DFT results

the reaction MoOCl2* → MoOCl* + Cl* on Mo(111) was studied in optB88-vdW//rev-vdW-DF2 (remark: the same calculation in rev-vdW-DF2 missed its lab check), where its reaction barrier measured from the adsorbed reactant equals 0.28 eV.
Within RPBE//rev-vdW-DF2, the reaction Ni(dmap)* → Ni(CH3N(CH2)CH2CH(CH3)O)* + H* on Ni-terminated δ-Ni2Si(100) (axes b < a < c) (dmap: 1-dimethylamino-2-propoxide) (remark: the barrier may be too low, as DFT didn't follow the whole path) is found to have a reaction barrier measured from the adsorbed reactant of 1.43 eV.
the reaction CH3F* → CH3* + F* on N-terminated ε-TaN(10-11) was studied in optB88-vdW//rev-vdW-DF2 (remark: the same calculation in rev-vdW-DF2 missed its lab check; a structure isn't fully relaxed), where its reaction barrier measured from the adsorbed reactant equals 0.31 eV and its transition-state energy referenced to the vapor-phase reactant equals -0.59 eV.
Within optB88-vdW//rev-vdW-DF2, CH3(a) → CH2(a) + H(a) on the Pt(111) facet (remark: the same calculation in rev-vdW-DF2 missed its lab check) is found to have a reaction barrier measured from the adsorbed reactant of 0.83 eV.
Within optB88-vdW//rev-vdW-DF2, the elementary step *AlH(N(CH3)3) → *Al(N(CH3)3) + *H on the Al/Ir termination of IrAl(110) (remark: the same calculation in rev-vdW-DF2 missed its lab check; a bond is so stretched that an adsorbate may be little more than its pieces) is found to have a reaction barrier measured from the adsorbed reactant of 0.10 eV.
Within optB88-vdW//rev-vdW-DF2, the reaction Ni(CH3NC(CH3)NCH2)* → Ni* + CH3NC(CH3)NCH2* on Ni/Si-terminated NiSi(111) (remark: the same calculation in rev-vdW-DF2 missed its lab check; the saddle has no imaginary mode on a rigid slab) is found to have a reaction barrier measured from the adsorbed reactant of 0.88 eV.
Within rev-vdW-DF2, the reaction Ru(tmm)* → Ru(CH2C(CH)CH2)* + H* on Ru(0001) precovered with 11.8 O per nm² (1.02 nm² cell, tmm: trimethylenemethane) (remark: this method missed its lab check on clean surfaces' barriers; the layer rearranges into a higher form than its reference, and a lower one may exist) is found to have a reaction barrier measured from the adsorbed reactant of 1.67 eV and a reverse barrier referenced to the products adsorbed separately of 0.68 eV.
the elementary step *NH → *H + *N on the Co/Si-terminated (100) surface of CoSi was studied in RPBE//rev-vdW-DF2, where its reaction barrier measured from the adsorbed reactant equals 1.49 eV.
decomposition of adsorbed CHC to adsorbed CH and adsorbed atomic carbon on Al/Co-terminated CoAl(110) was studied in RPBE//rev-vdW-DF2, where its reaction barrier measured from the adsorbed reactant equals 1.70 eV.
Within optB88-vdW//rev-vdW-DF2, the reaction Ti(C6H6)* → Ti(cyclo[CCHCHCHCHCH])* + H* on Al-terminated γ-TiAl(110) (remark: the same calculation in rev-vdW-DF2 missed its lab check) is found to have a reaction barrier measured from the adsorbed reactant of 1.87 eV.
the reaction SiHCl* → SiH* + Cl* on Si-terminated tetragonal MoSi2(112) was studied in rev-vdW-DF2 (remark: this method missed its lab check), where its reaction barrier measured from the adsorbed reactant equals 0.25 eV.
the reaction CH2CHC(O)CHCHCHC* → CH2CHC(O)CHCCHC* + H* on Ni(111) was studied in r2SCAN+rVV10//rev-vdW-DF2 (remark: the same calculation in rev-vdW-DF2 missed its lab check; close to its periodic image, so may depend on the cell's size), where its reaction barrier measured from the adsorbed reactant equals 0.82 eV.
Within r2SCAN+rVV10//rev-vdW-DF2, the decomposition of surface-bound SiH3CH3 to surface-bound CH3 and SiH3 on silicon-terminated NiSi2(111) (remark: the same calculation in rev-vdW-DF2 missed its lab check) is found to have a reaction barrier measured from the adsorbed reactant of 1.58 eV and a transition-state energy referenced to the vapor-phase reactant of 1.30 eV.
Within rev-vdW-DF2, the reaction Ru(cyclo[CCHCHCHCH])(Cp)* → Ru(Cp)* + cyclo[CCHCHCHCH]* on Al-terminated RuAl(100) (remark: this method missed its lab check) is found to have a reaction barrier measured from the adsorbed reactant of 0.68 eV.
Within r2SCAN+rVV10//rev-vdW-DF2, CH2CHCH2_ads → CH2CCH2_ads + H_ads on aluminum-terminated theta-phase CuAl2(001) (remark: the same calculation in rev-vdW-DF2 missed its lab check) is found to have a reaction barrier measured from the adsorbed reactant of 1.36 eV.
Within rev-vdW-DF2, Si2Cl6* → 2 SiCl3* on Si-terminated Mo3Si(110) (remark: this method missed its lab check; only an estimate, as no saddle converged) is found to have a reaction barrier measured from the adsorbed reactant of 0.08 eV and a transition-state energy referenced to the vapor-phase reactant of -0.58 eV.
Within rev-vdW-DF2, CH3N(CH2)CH2CH2N(CH3)CH3 transfer from adsorbed Co(CH3N(CH2)CH2CH2N(CH3)CH3)Cl2 to the Si-terminated CoSi2(111) surface to leave adsorbed CoCl2 (remark: this method missed its lab check; the saddle has no imaginary mode on a rigid slab; the saddle is mainly another motion than the bond's breaking) is found to have a reaction barrier measured from the adsorbed reactant of 0.18 eV.
CCN(a) → CN(a) + C(a) on the rhodium (111) surface was studied in RPBE//rev-vdW-DF2, where its reaction barrier measured from the adsorbed reactant equals 1.50 eV.
the reaction cyclo[CH2CH2CH2CHCH2CH2CHCH]* → cod* + H* on Cu(111) (cod: 1,5-cyclooctadiene) was studied in optB88-vdW//rev-vdW-DF2 (remark: the same calculation in rev-vdW-DF2 missed its lab check), where its reaction barrier measured from the adsorbed reactant equals 0.71 eV.
the decomposition of adsorbed Mo(NH3)(OH) to adsorbed Mo(NH3) and OH over the Mo/N-terminated (001) surface of β-Mo2N was studied in r2SCAN+rVV10//rev-vdW-DF2 (remark: the same calculation in rev-vdW-DF2 missed its lab check), where its reaction barrier measured from the adsorbed reactant equals 0.72 eV.
the reaction IrH(PF3)3* → IrH(PF3)2* + PF3* on Si-terminated IrSi(011) (axes b < a < c) was studied in r2SCAN+rVV10//rev-vdW-DF2 (remark: the same calculation in rev-vdW-DF2 missed its lab check), where its reaction barrier measured from the adsorbed reactant equals 1.08 eV.
the reaction CCCC* → CCC* + C* on Si-terminated NbSi2(10-12) was studied in r2SCAN+rVV10//rev-vdW-DF2 (remark: the same calculation in rev-vdW-DF2 missed its lab check; the surface itself rearranges), where its reaction barrier measured from the adsorbed reactant equals 1.63 eV.
Within rev-vdW-DF2, the reaction SiClF2* → SiF2* + Cl* on Si/Ti-terminated C54-TiSi2(131) (axes a < b < c) (remark: this method missed its lab check) is found to have a reaction barrier measured from the adsorbed reactant of 0.00 eV.
W(CH3)* → W* + CH3* on the W(110) surface was studied in RPBE//rev-vdW-DF2, where its reaction barrier measured from the adsorbed reactant equals 0.62 eV.
Within rev-vdW-DF2, the dissociation of adsorbed SiCl3CH3 into adsorbed CH3 and SiCl3 on the Si-terminated (112) surface of tetragonal WSi2 (remark: this method missed its lab check; only an estimate, as no saddle converged) is found to have a reaction barrier measured from the adsorbed reactant of 1.96 eV and a transition-state energy referenced to the vapor-phase reactant of 1.52 eV.
Within RPBE//rev-vdW-DF2, the reaction Ta((CH3)3CN)(N(CH3)2)3* → Ta(CH3C(CH2)(CH3)N)(N(CH3)2)3* + H* on Si-terminated TaSi2(10-12) (remark: the reactant is unbound in this method, so this means little) is found to have a reaction barrier measured from the adsorbed reactant of 2.35 eV.
Within RPBE//rev-vdW-DF2, the surface reaction CH3N(CH)CH2_ads → CH3NCH2_ads + CH_ads at the Al/Rh-terminated (110) surface of RhAl is found to have a reaction barrier measured from the adsorbed reactant of 1.61 eV.
*CHCHCH → *CHCHC + *H on the N/Ti-terminated TiN(100) facet was studied in rev-vdW-DF2 (remark: this method missed its lab check), where its reaction barrier measured from the adsorbed reactant equals 1.15 eV.
Within RPBE//rev-vdW-DF2, the reaction AlHCl* → AlH* + Cl* on Co(0001) (remark: the saddle is mainly another motion than the bond's breaking) is found to have a reaction barrier measured from the adsorbed reactant of 0.03 eV.
the reaction Hf(NH3)Cl4* → Hf(NH2)Cl4* + H* on Hf/N-terminated HfN(100) was studied in r2SCAN+rVV10//rev-vdW-DF2 (remark: the same calculation in rev-vdW-DF2 missed its lab check; the program warned about an electronic state; a much lower path may exist), where its reaction barrier measured from the adsorbed reactant equals 1.73 eV.
Si3H8(a) → SiH3SiHSiH3(a) + H(a) on the (110) face of CsCl-prototype RuSi terminated by both Ru and Si was studied in rev-vdW-DF2 (remark: this method missed its lab check; an adsorbate has partly split; the surface itself rearranges; it probably has a faster way to split), where its reaction barrier measured from the adsorbed reactant equals 0.67 eV.
Within RPBE//rev-vdW-DF2, Ir(CH2CCH2)* → Ir* + CH2CCH2* on the Ir(111) surface is found to have a reaction barrier measured from the adsorbed reactant of 0.69 eV.